Relaxed structures from a DFT study of Be on Al's site at the As core of the 30° Shockley partial in AlAs (F-43m)

They can include metastable forms and reference structures, such as a clean host or a free molecule. Learned potentials proposed many of the starting structures, and made any amorphous part.

The defect in the dipole's cell (Al287As288Be, charge -1), relaxed in r2SCAN:
576
Lattice="21.4726 -19.6914 0.9582 20.3661 19.6914 -0.876 0 0 16.0645" pbc="T T T"
As 12.514 9.419 -0.378
Al 14.851 10.23 -0.255
Al 28.77 10.25 -0.315
As 17.216 6.141 -0.206
As 24.187 6.133 -0.176
Al 19.541 6.953 -0.174
Al 26.499 6.951 -0.232
As 19.516 9.411 -0.187
As 26.468 9.405 -0.235
Al 21.839 10.227 -0.183
As 14.879 12.694 -0.228
Al 17.214 13.511 -0.153
Al 24.159 13.505 -0.181
Al 24.255 3.676 -0.12
As 21.841 12.685 -0.146
As 17.281 15.971 -0.064
As 24.197 15.961 -0.105
Al 15.218 0.408 0.033
Al 22.062 0.399 0.027
Al 19.617 16.805 -0.042
As 12.981 -0.472 0.115
Al 26.906 -2.861 0.222
Al 12.948 -2.944 0.269
As 29.342 -6.951 0.382
As 10.694 -3.854 0.35
As 31.693 -3.597 0.37
Al 10.737 -6.25 0.457
Al 31.671 -6.082 0.473
As 8.404 -7.008 0.59
Al 6.151 -2.92 0.663
Al 34.049 -2.818 0.827
As 6.155 -0.437 0.839
Al 3.925 0.437 0.952
As 41.283 -0.422 1.064
Al 38.984 0.41 1.129
As 34.213 -0.374 1.226
As 4.242 2.884 1.205
Al 6.607 3.675 1.268
As 6.657 6.141 1.372
Al 34.545 3.752 1.476
As 34.584 6.202 1.512
As 32.237 3.022 1.634
Al 9.002 6.933 1.552
Al 11.347 10.266 1.608
As 9.591 -0.63 1.718
As 11.438 2.813 1.662
As 13.706 6.138 1.707
Al 29.955 7.013 1.657
As 29.937 9.457 1.675
Al 13.757 3.675 1.781
Al 27.723 3.684 1.827
As 20.707 6.133 1.842
As 27.663 6.145 1.769
Al 23.025 6.949 1.832
Al 16.037 6.954 1.788
As 16.024 9.415 1.766
As 22.995 9.406 1.822
Al 18.353 10.23 1.819
Al 25.311 10.223 1.781
As 25.303 12.677 1.814
As 30.08 -0.429 1.918
As 18.454 2.86 1.89
As 25.419 2.859 1.892
Al 20.772 3.676 1.902
As 18.369 12.691 1.856
Al 20.695 13.511 1.872
Al 23.08 16.802 1.927
As 23.252 -0.422 2.037
Al 11.768 0.388 2.037
Al 25.559 0.402 2.003
As 20.753 15.972 1.957
As 16.296 -0.416 2.097
Al 18.598 0.406 2.051
As 18.761 -16.817 2.208
Al 21.077 -15.987 2.169
As 21.144 -13.526 2.247
Al 21.135 -6.148 2.25
As 21.075 -3.691 2.179
Al 16.415 -2.874 2.203
Al 23.392 -2.876 2.182
Al 16.526 -12.687 2.308
Al 23.468 -12.708 2.255
As 16.529 -10.232 2.332
As 23.491 -10.246 2.282
Al 18.842 -9.419 2.286
Al 25.819 -9.432 2.325
As 18.819 -6.962 2.268
As 25.811 -6.971 2.296
Al 14.171 -6.159 2.35
As 14.116 -3.704 2.294
As 28.097 -3.689 2.271
Al 30.421 -2.83 2.306
Al 32.213 0.669 2.301
Al 28.139 -6.147 2.366
Al 9.58 -3.031 2.35
As 30.497 -10.278 2.467
Al 11.889 -9.434 2.46
As 11.87 -6.987 2.486
As 32.841 -6.945 2.513
Al 7.248 -6.198 2.606
Al 35.186 -6.158 2.727
As 7.261 -3.752 2.662
Al 7.515 0.396 2.717
As 35.244 -3.697 2.815
Al 37.599 -2.885 2.91
As 2.85 -0.423 2.971
Al 0.56 0.417 3.031
As 37.821 -0.43 3.114
Al 35.519 0.375 3.215
As 7.821 2.814 3.265
As 35.665 2.858 3.445
Al 33.43 7.004 3.539
Al 10.188 3.585 3.602
As 10.182 6.073 3.59
As 12.514 9.417 3.64
Al 31.144 3.827 3.675
As 31.102 6.259 3.662
Al 12.51 6.939 3.692
Al 28.781 10.251 3.699
As 14.94 2.855 3.83
As 28.888 2.86 3.824
As 17.211 6.133 3.811
As 24.191 6.136 3.838
Al 19.538 6.949 3.844
Al 26.503 6.961 3.781
As 19.517 9.409 3.829
As 26.472 9.416 3.78
Al 14.849 10.235 3.762
Al 21.84 10.228 3.834
As 14.871 12.701 3.79
Al 24.171 13.51 3.838
As 21.946 2.857 3.918
Al 17.271 3.673 3.88
Al 24.254 3.678 3.893
As 21.851 12.689 3.87
Al 17.207 13.512 3.866
As 24.226 15.975 3.914
As 26.687 -0.421 4.045
Al 22.088 0.402 4.033
Al 28.992 0.383 3.963
As 17.265 15.972 3.961
Al 19.6 16.803 3.977
As 19.789 -0.419 4.052
Al 15.071 0.404 4.073
As 22.226 -16.811 4.171
Al 17.602 -15.993 4.23
Al 24.559 -15.986 4.178
As 17.596 -3.694 4.208
As 24.572 -3.697 4.213
Al 19.903 -2.875 4.177
Al 26.895 -2.869 4.246
As 12.737 -0.43 4.183
As 17.668 -13.528 4.301
As 24.629 -13.524 4.266
Al 19.983 -12.705 4.263
Al 26.964 -12.712 4.328
As 20 -10.243 4.291
As 26.997 -10.244 4.346
Al 22.32 -9.427 4.287
As 15.349 -6.972 4.341
As 22.304 -6.967 4.267
Al 17.655 -6.15 4.277
Al 24.629 -6.154 4.29
Al 12.946 -2.887 4.296
As 13.064 -10.245 4.438
Al 15.371 -9.424 4.352
As 29.346 -6.947 4.398
As 31.708 -3.588 4.381
Al 29.332 -9.424 4.451
Al 10.69 -6.141 4.487
Al 31.676 -6.077 4.487
As 10.636 -3.655 4.489
As 8.395 -6.991 4.608
Al 6.187 -2.901 4.713
Al 34.088 -2.849 4.829
As 6.445 -0.433 4.81
Al 4.107 0.408 4.94
Al 32.283 0.669 4.892
As 41.219 -0.423 5.093
Al 38.923 0.413 5.165
As 4.27 2.868 5.213
As 34.423 -0.441 5.259
Al 6.62 3.671 5.268
As 6.665 6.138 5.376
Al 34.568 3.759 5.477
As 34.591 6.208 5.531
Al 9.006 6.934 5.561
Al 11.347 10.268 5.623
As 11.394 2.786 5.705
As 32.28 3 5.654
As 13.694 6.12 5.728
Al 29.949 7.021 5.687
As 29.935 9.463 5.697
Al 13.736 3.652 5.808
Al 27.713 3.688 5.816
As 27.658 6.148 5.783
Al 16.029 6.944 5.804
Al 23.027 6.947 5.846
As 16.02 9.408 5.779
As 22.993 9.404 5.839
Al 18.35 10.225 5.834
Al 25.31 10.216 5.8
As 25.297 12.67 5.837
As 18.461 2.861 5.904
As 25.411 2.859 5.906
Al 20.777 3.676 5.917
As 20.709 6.133 5.857
As 18.37 12.686 5.868
Al 20.696 13.51 5.885
Al 23.076 16.808 5.937
As 30.276 -0.363 5.961
Al 18.615 0.406 6.036
Al 25.526 0.402 6.034
As 20.753 15.971 5.965
As 16.319 -0.422 6.052
As 23.228 -0.425 6.065
As 18.747 -16.815 6.225
Al 21.067 -15.986 6.187
As 21.069 -3.692 6.202
Al 16.429 -2.878 6.208
Al 23.386 -2.878 6.202
As 21.14 -13.524 6.263
Al 16.531 -12.684 6.324
Al 23.463 -12.701 6.271
As 23.492 -10.239 6.298
Al 18.842 -9.418 6.305
Al 25.822 -9.424 6.343
As 18.817 -6.961 6.29
As 25.82 -6.961 6.312
Al 21.133 -6.149 6.27
As 14.133 -3.712 6.285
As 28.122 -3.667 6.283
Al 30.452 -2.793 6.318
Al 11.653 0.382 6.271
As 16.53 -10.229 6.355
Al 11.893 -9.448 6.45
As 11.879 -7.004 6.446
Al 14.18 -6.168 6.351
Al 28.151 -6.132 6.381
As 30.498 -10.278 6.481
As 32.839 -6.943 6.53
Al 7.241 -6.216 6.643
Al 9.542 -3.017 6.636
As 7.234 -3.77 6.722
Al 35.182 -6.156 6.754
As 35.231 -3.694 6.857
Al 37.586 -2.878 6.939
As 2.877 -0.415 6.917
Al 0.58 0.418 7.001
Al 7.373 0.433 6.957
As 37.771 -0.418 7.173
As 9.542 -0.611 7.264
Al 35.47 0.436 7.303
As 7.782 2.857 7.302
As 35.665 2.895 7.472
Al 10.167 3.606 7.638
As 10.174 6.087 7.609
Al 33.424 7.013 7.557
Al 31.121 3.763 7.666
As 31.111 6.214 7.669
Al 12.507 6.943 7.71
As 12.514 9.42 7.655
Al 28.771 10.242 7.721
As 14.963 2.858 7.844
As 28.854 2.885 7.83
As 17.216 6.142 7.826
Al 26.499 6.949 7.801
As 19.516 9.41 7.846
As 26.467 9.405 7.799
Al 14.852 10.231 7.778
As 14.88 12.695 7.804
Al 29.027 0.436 7.913
As 21.944 2.855 7.938
Al 17.282 3.685 7.893
Al 24.255 3.675 7.912
As 24.186 6.132 7.856
Al 19.542 6.952 7.859
Al 21.838 10.226 7.851
As 21.84 12.684 7.888
Al 17.214 13.511 7.88
Al 24.157 13.501 7.859
As 24.18 15.959 7.934
As 26.725 -0.412 8.032
As 17.283 15.971 7.97
Al 19.619 16.805 7.994
As 19.754 -0.416 8.078
Al 15.231 0.412 8.071
Al 22.063 0.399 8.059
As 22.232 -16.811 8.178
Al 24.565 -15.987 8.183
As 17.58 -3.688 8.235
As 24.581 -3.691 8.226
Al 19.891 -2.872 8.198
As 12.989 -0.463 8.16
Al 17.609 -15.987 8.254
As 17.671 -13.523 8.319
As 24.631 -13.525 8.273
Al 19.985 -12.703 8.281
Al 26.968 -12.72 8.339
As 20.004 -10.242 8.307
Al 22.324 -9.425 8.304
As 22.31 -6.965 8.282
Al 17.644 -6.146 8.297
Al 24.633 -6.15 8.305
Al 13.008 -2.93 8.319
Al 26.905 -2.861 8.254
As 26.997 -10.251 8.36
Al 15.36 -9.419 8.371
As 15.333 -6.963 8.365
As 29.342 -6.951 8.414
As 31.693 -3.597 8.402
As 13.044 -10.223 8.464
Al 29.331 -9.429 8.466
Al 10.748 -6.3 8.506
Al 31.672 -6.081 8.505
As 10.771 -3.89 8.522
As 8.403 -7.01 8.63
Al 6.117 -2.904 8.751
Al 34.05 -2.818 8.859
As 6.157 -0.428 8.883
Al 3.919 0.44 8.991
As 41.284 -0.422 9.097
Al 38.984 0.41 9.161
As 4.239 2.886 9.239
As 34.213 -0.374 9.257
Al 6.601 3.682 9.306
As 6.655 6.146 9.405
Al 34.545 3.752 9.508
As 34.584 6.201 9.544
Al 9.001 6.934 9.587
Al 11.347 10.266 9.641
As 11.438 2.816 9.698
As 32.238 3.022 9.667
As 13.706 6.138 9.74
Al 29.955 7.015 9.691
As 29.938 9.459 9.712
As 9.599 -0.631 9.798
Al 13.759 3.676 9.817
As 27.663 6.146 9.803
Al 16.038 6.954 9.822
As 16.024 9.415 9.798
Al 25.312 10.224 9.817
As 18.455 2.861 9.923
As 25.419 2.86 9.925
Al 20.773 3.676 9.935
Al 27.723 3.685 9.86
As 20.707 6.134 9.875
Al 23.026 6.95 9.865
As 22.996 9.407 9.855
Al 18.353 10.23 9.853
As 18.37 12.691 9.889
As 25.305 12.678 9.85
Al 20.696 13.511 9.908
As 30.08 -0.429 9.95
Al 25.559 0.403 10.035
As 20.755 15.972 9.995
Al 23.082 16.801 9.979
As 16.299 -0.415 10.135
As 23.253 -0.421 10.069
Al 11.782 0.396 10.094
Al 18.6 0.407 10.086
As 18.762 -16.817 10.24
Al 21.078 -15.987 10.202
As 21.075 -3.691 10.212
Al 16.418 -2.874 10.247
Al 23.392 -2.876 10.214
As 21.144 -13.526 10.279
Al 16.526 -12.687 10.34
Al 23.468 -12.708 10.287
As 23.491 -10.246 10.314
Al 18.842 -9.419 10.318
As 18.819 -6.962 10.301
As 25.811 -6.971 10.328
Al 21.135 -6.148 10.282
As 28.097 -3.689 10.303
Al 30.421 -2.83 10.338
Al 32.213 0.669 10.333
As 16.529 -10.232 10.365
Al 25.819 -9.432 10.358
Al 14.168 -6.159 10.386
Al 28.139 -6.147 10.398
As 14.121 -3.701 10.356
As 30.497 -10.277 10.5
Al 11.89 -9.431 10.504
As 11.868 -6.985 10.549
As 32.841 -6.945 10.545
Al 9.593 -3.03 10.498
Al 7.25 -6.197 10.656
As 7.264 -3.75 10.708
Al 35.186 -6.158 10.76
As 35.243 -3.697 10.848
Al 7.507 0.403 10.777
Al 37.599 -2.885 10.943
As 2.848 -0.423 11.009
As 37.821 -0.43 11.146
Al 0.558 0.417 11.066
Al 35.519 0.375 11.247
As 7.821 2.821 11.298
As 35.666 2.858 11.476
Al 10.19 3.585 11.645
As 10.182 6.073 11.623
Al 33.431 7.003 11.573
Al 31.143 3.827 11.707
As 31.102 6.259 11.695
Al 12.51 6.938 11.727
As 12.514 9.417 11.672
Al 28.782 10.265 11.735
As 17.211 6.133 11.844
Al 26.504 6.965 11.815
As 26.476 9.42 11.814
Al 14.849 10.234 11.795
As 14.871 12.7 11.823
As 14.939 2.854 11.864
As 28.888 2.86 11.857
Al 17.27 3.673 11.914
Al 24.255 3.68 11.926
As 24.193 6.138 11.87
Al 19.538 6.95 11.877
As 19.518 9.41 11.862
Al 21.842 10.23 11.868
As 21.854 12.691 11.903
Al 17.206 13.512 11.899
Al 24.176 13.516 11.879
Al 28.992 0.383 11.995
As 21.947 2.859 11.951
As 17.264 15.972 11.994
As 24.249 15.978 11.954
Al 19.598 16.803 12.012
As 19.791 -0.419 12.086
As 26.687 -0.421 12.077
Al 15.066 0.401 12.11
Al 22.089 0.403 12.066
As 22.226 -16.811 12.204
Al 24.558 -15.985 12.215
As 17.601 -3.695 12.247
As 24.573 -3.697 12.245
Al 19.905 -2.875 12.212
As 12.739 -0.434 12.227
Al 17.602 -15.993 12.263
As 17.668 -13.528 12.332
As 24.629 -13.523 12.298
Al 19.983 -12.705 12.295
As 20 -10.243 12.323
Al 22.321 -9.427 12.319
As 22.304 -6.967 12.299
Al 17.654 -6.15 12.311
Al 24.629 -6.154 12.322
Al 12.888 -2.901 12.348
Al 26.895 -2.868 12.278
Al 26.964 -12.712 12.364
As 26.997 -10.244 12.379
Al 15.371 -9.423 12.385
As 15.349 -6.971 12.376
As 29.346 -6.947 12.43
As 31.708 -3.588 12.414
As 13.067 -10.248 12.475
Al 29.332 -9.424 12.484
Al 10.679 -6.073 12.541
Al 31.676 -6.077 12.519
As 8.4 -6.981 12.652
As 10.576 -3.6 12.663
Al 6.229 -2.914 12.801
Al 34.087 -2.849 12.861
As 6.439 -0.436 12.853
Al 32.283 0.668 12.923
Al 4.109 0.408 12.978
As 41.216 -0.423 13.126
Al 38.921 0.413 13.197
As 4.271 2.869 13.247
As 34.423 -0.441 13.291
Al 6.624 3.664 13.311
As 6.666 6.134 13.411
Al 34.569 3.757 13.509
As 34.593 6.205 13.563
Al 9.006 6.933 13.596
As 11.388 2.767 13.738
As 32.28 3 13.686
Al 29.949 7.023 13.719
As 29.936 9.463 13.729
Al 11.347 10.268 13.655
Al 13.726 3.642 13.84
Al 27.713 3.689 13.849
As 13.692 6.114 13.76
As 27.659 6.148 13.815
Al 16.027 6.942 13.837
As 16.019 9.406 13.812
Al 25.317 10.231 13.832
As 18.461 2.862 13.936
As 25.411 2.86 13.938
Al 20.777 3.678 13.949
As 20.711 6.135 13.889
Al 23.029 6.952 13.879
As 23 9.41 13.871
Al 18.35 10.225 13.867
As 18.37 12.686 13.901
As 25.316 12.685 13.87
Al 20.696 13.51 13.917
As 30.276 -0.363 13.993
As 20.755 15.97 13.997
Al 23.081 16.803 13.969
As 16.32 -0.422 14.085
As 23.229 -0.424 14.098
Al 18.614 0.406 14.068
Al 25.526 0.403 14.066
Al 21.066 -15.986 14.22
As 21.072 -3.692 14.235
Al 16.419 -2.88 14.24
Al 23.388 -2.878 14.234
As 18.746 -16.815 14.258
As 21.14 -13.524 14.296
Al 23.463 -12.7 14.305
As 23.492 -10.239 14.33
Al 18.843 -9.418 14.337
As 18.817 -6.962 14.323
As 25.82 -6.961 14.344
Al 21.133 -6.149 14.302
As 14.127 -3.71 14.317
As 28.122 -3.667 14.315
Al 11.595 0.344 14.308
Al 16.532 -12.684 14.356
As 16.531 -10.23 14.387
Al 25.822 -9.425 14.376
Al 14.171 -6.162 14.383
Al 28.15 -6.132 14.413
Al 30.451 -2.794 14.35
As 30.498 -10.278 14.513
Al 11.89 -9.438 14.48
As 11.873 -6.999 14.476
As 32.838 -6.944 14.562
Al 7.254 -6.15 14.679
Be 9.533 -3.012 14.705
Al 35.182 -6.156 14.786
As 7.386 -3.72 14.759
As 35.23 -3.694 14.89
As 2.873 -0.417 14.949
Al 37.584 -2.878 14.971
Al 0.579 0.418 15.033
Al 7.422 0.402 14.991
As 9.53 -0.759 15.243
As 37.77 -0.419 15.206
Al 35.47 0.436 15.336
As 7.791 2.839 15.337
As 35.665 2.894 15.505
As 10.175 6.085 15.64
Al 33.425 7.011 15.587
Al 10.166 3.602 15.665
Al 31.121 3.763 15.698
As 31.111 6.213 15.7
Al 12.507 6.942 15.74
Al 29.027 0.435 15.946
As 14.961 2.855 15.874
As 28.854 2.885 15.862
Al 17.279 3.684 15.924
As 21.944 2.856 15.97
As 19.754 -0.416 16.109
As 26.725 -0.412 16.064
As 22.231 -16.811 16.21
Al 24.565 -15.988 16.216
Al 19.891 -2.872 16.228
Al 17.609 -15.986 16.287
As 24.632 -13.526 16.305
Al 19.985 -12.703 16.314
As 20.004 -10.242 16.34
Al 22.324 -9.425 16.337
As 22.31 -6.965 16.315
Al 17.643 -6.147 16.328
Al 24.633 -6.15 16.337
As 17.581 -3.689 16.262
As 24.582 -3.691 16.258
As 17.671 -13.523 16.352
Al 26.969 -12.722 16.372
As 26.998 -10.252 16.392
Al 15.36 -9.418 16.402
As 15.332 -6.963 16.393
As 13.046 -10.226 16.489
Al 29.331 -9.429 16.498
